Simulation summary

C2H4 adsorbed on silicon (100)-(2×1) terminated with one H per dimer atom, coverage 0.85 per nm², reacted: C2H5 (with H from the surface, on Si) | ωB97M-V//r2SCAN+rVV10 (remark: not checked against measurements; other products may be lower) | E_ads for reactive adsorption from the gas phase (negative if exothermic): -1.64 eV
Hf(NEtMe)4 adsorbed on amorphous SiO2 with 4.1 OH per nm², coverage 0.69 per nm², reacted: HfC12H33N4 (with H from the surface, on O) | r2SCAN+rVV10 (remark: this method missed its lab check; one small patch, and a learned potential made the glass; the surface is metastable, as it has a lower form; other products may be lower) | E_ads for reactive adsorption from the gas phase (negative if exothermic): -2.69 eV